Relaxed structures from a DFT study of Pt on Mg's site in Mg3CdTe4 (P-43m)

They can include metastable forms and reference structures, such as a clean host or a free molecule. Learned potentials proposed many of the starting structures, and made any amorphous part.

A periodic cell (Cd6Mg17PtTe24), relaxed in DD-RSH-CAM:
48
Lattice="6.4584 -6.4584 6.4584 6.4584 -6.4584 -6.4584 6.4584 12.9167 0" pbc="T T T"
Cd 6.488 -6.384 -6.268
Te 11.353 -1.619 -4.796
Te 11.297 4.745 -4.818
Te 8.122 -4.86 -4.459
Mg 9.795 0.134 -3.32
Mg 9.583 6.321 -3.32
Mg 9.845 -6.605 -3.174
Pt 6.461 -3.234 -3.224
Mg 13.031 3.232 -3.232
Te 8.113 -1.607 -1.983
Te 11.265 8.061 -1.982
Te 14.573 -1.619 -1.677
Te 8.209 -8.159 -1.555
Te 11.363 -4.901 -1.589
Te 4.72 1.696 -1.552
Te 11.337 1.691 -1.639
Te 8.043 4.758 -1.641
Te 11.315 -11.243 -1.531
Cd 6.427 -6.411 -0.193
Mg 3.304 -3.234 -0.196
Mg 9.617 -3.23 -0.197
Cd 6.5 -0.057 -0.189
Mg 16.148 -3.234 -0.052
Cd 12.889 -0.036 -0.016
Mg 9.69 3.225 0.013
Cd 6.493 6.484 -0.016
Mg 9.765 -9.692 0.213
Cd 12.891 -6.548 0.194
Mg 3.159 3.226 0.213
Te 8.034 -4.774 1.519
Te 4.889 -1.692 1.521
Te 14.537 -4.752 1.638
Te 11.184 -1.682 1.558
Te 8.093 1.554 1.579
Te 11.286 4.9 1.575
Te 8.194 8.136 1.559
Te 14.485 1.613 1.661
Te 11.257 -8.067 2.008
Mg 6.461 -3.234 3.237
Mg 12.805 -3.238 3.224
Mg 9.644 -0.069 3.246
Mg 6.503 3.167 3.223
Mg 12.873 3.284 3.22
Mg 9.735 6.521 3.244
Mg 9.537 -6.314 3.291
Te 11.266 1.611 4.782
Te 8.064 -1.682 4.928
Te 14.476 4.892 4.864

A periodic cell (Cd6Mg17PtTe24, charge +1, net moment 3 μB), relaxed in DD-RSH-CAM:
48
Lattice="6.4584 -6.4584 6.4584 6.4584 -6.4584 -6.4584 6.4584 12.9167 0" pbc="T T T"
Te 11.309 -1.651 -4.812
Te 8.085 1.647 -4.8
Te 11.293 4.805 -4.8
Te 8 -4.748 -4.736
Mg 9.687 -0.018 -3.275
Mg 9.693 6.471 -3.275
Mg 9.673 -6.461 -3.183
Pt 6.457 -3.23 -3.225
Mg 12.935 3.191 -3.229
Te 4.921 -4.744 -1.71
Te 8.001 -1.721 -1.711
Te 11.267 1.602 -1.656
Te 8.116 4.844 -1.658
Te 11.296 -4.85 -1.625
Te 14.568 -1.65 -1.643
Te 4.803 1.666 -1.611
Te 14.578 4.786 -1.615
Cd 6.503 -6.478 -0.001
Cd 12.978 -6.462 0
Mg 9.684 -3.281 -0.01
Mg 3.237 -3.185 -0.011
Mg 16.149 -3.234 0.007
Cd 6.42 0.006 0
Cd 12.921 -0.018 -0.018
Cd 19.322 -0.004 0.002
Mg 9.69 3.223 -0.034
Mg 16.161 3.175 0.026
Mg 3.218 3.277 0.028
Cd 6.465 6.462 -0.018
Te 8.115 -4.847 1.646
Te 4.804 -1.618 1.65
Te 11.254 -1.649 1.601
Te 8.108 1.612 1.599
Te 14.529 1.644 1.646
Te 11.269 4.839 1.599
Te 8.126 8.1 1.602
Te 11.375 -8.169 1.719
Mg 6.461 -3.232 3.22
Mg 12.9 -3.2 3.229
Mg 9.7 -0.002 3.216
Mg 6.489 3.2 3.225
Mg 12.889 3.251 3.226
Mg 9.68 6.455 3.217
Mg 9.707 -6.458 3.276
Te 8.085 -8.074 4.831
Te 4.821 -4.818 4.808
Te 8.102 -1.647 4.806
Te 11.274 1.639 4.818

A periodic cell (Cd6Mg17PtTe24, charge -1, atomic moments summing to 0.7 μB), relaxed in r2SCAN+rVV10:
48
Lattice="6.4584 -6.4584 6.4584 6.4584 -6.4584 -6.4584 6.4584 12.9167 0" pbc="T T T"
Cd 6.525 -6.349 -6.411
Te 8.079 -4.645 -4.825
Te 8.093 1.587 -4.829
Te 11.289 4.879 -4.838
Mg 9.633 -6.338 -3.268
Pt 6.469 -3.222 -3.248
Mg 9.622 -0.107 -3.215
Mg 6.492 3.207 -3.22
Mg 12.888 3.257 -3.228
Mg 9.786 6.573 -3.201
Te 8.064 -8.018 -1.676
Te 4.86 -4.62 -1.653
Te 8.083 -1.814 -1.661
Te 4.877 1.573 -1.655
Te 11.241 1.606 -1.673
Te 8.137 4.864 -1.679
Te 11.308 -4.835 -1.614
Te 14.559 -1.659 -1.631
Te 1.62 -1.608 -1.609
Mg 9.65 -9.649 -0.063
Cd 6.431 -6.32 -0.056
Cd 6.53 -0.114 -0.068
Mg 3.271 3.213 -0.061
Cd 12.858 -6.565 0.046
Mg 3.223 -3.184 0.033
Mg 9.71 -3.25 0.044
Mg 16.154 -3.235 0.039
Cd 12.913 0.015 -0.011
Mg 9.693 3.241 -0.014
Cd 6.486 6.461 -0.019
Te 11.304 -8.268 1.645
Te 8.085 1.63 1.593
Te 14.558 1.654 1.629
Te 4.84 4.824 1.608
Te 11.312 4.854 1.593
Te 8.125 -4.857 1.683
Te 4.81 -1.574 1.663
Te 11.308 -1.629 1.668
Te 8.082 8.106 1.657
Mg 9.752 -6.56 3.202
Mg 6.452 -3.215 3.205
Mg 9.676 0.03 3.223
Mg 6.456 3.211 3.22
Mg 12.929 3.268 3.221
Mg 9.703 6.445 3.219
Te 4.823 -4.82 4.805
Te 8.107 -1.632 4.805
Te 11.29 1.653 4.823
